Calculated properties

## Cr2MnNSn (P4/mmm)
r2SCAN results
unsigned quadrupole coupling constant (QCC) of Mn: 64.9 MHz
highest Mn NQR frequency: 19.3 MHz
principal EFG component V_zz at the Sn site: -1.65 ×10²¹ V/m²
η_Q(Sn): 0.08
principal EFG component V_zz at the N site: 0.82 ×10²¹ V/m²
η_Q(N): 0.75